Calculated properties

- NaLi3Cl4 (Pm-3m): PBE+D4 energy of mixing from LiCl and NaCl in the Fm-3m structure 35.38 meV/atom